DFT results

## a single Ni adatom on monolayer MoS2 under 3% of biaxial tension
r2SCAN+rVV10 results
distance to the nearest S atom (at the easiest hop's saddle): 2.02 Å
height above the clean surface's outermost atom (at the easiest hop's saddle): 0.99 Å
Bader charge (at the easiest hop's saddle): 0.40 e
magnitude of its Hirshfeld spin moment (at the easiest hop's saddle): 0.00 μB

## single Cr adatom on 1L-WS₂
r2SCAN+rVV10 results
distance to the nearest S atom (at the easiest hop's saddle): 2.52 Å
height above the clean surface's outermost atom (at the easiest hop's saddle): 1.96 Å
Bader charge (at the easiest hop's saddle): 0.49 e
magnitude of its Hirshfeld spin moment (at the easiest hop's saddle): 5.10 μB